Calculated properties

Crystal; Space group; System; Functional; off-diagonal share of the phonon thermal conductivity at 300 K from r2SCAN Boltzmann transport with one atomic species assigned a different mass [%]; Γ_4ph/Γ_total of heat-carrying phonons at 300 K (r2SCAN, BTE, mass of one element changed) [%]; Phonon mean free path at 50% cumulative lattice thermal conductivity at 300 K (BTE, r2SCAN, one element's mass changed) [nm]; Lattice thermal conductivity along the a axis at 300 K from the Boltzmann transport equation in r2SCAN with the atomic mass of one element changed [W/m-K]; Phonon thermal conductivity along the b axis at T = 300 K from r²SCAN Boltzmann transport calculations with the mass of one atomic species modified [W/m-K]; κ_L along c at 300 K (r2SCAN BTE, mass of one atomic species changed) [W/m-K]
cubic Na3OI; #221; temperature: 300, mass of: I, mass: 79.9; Boltzmann equation in r²SCAN, with I's mass set to 79.9; 7.31; 19.6; 7.4; 2.76; 2.76; 2.76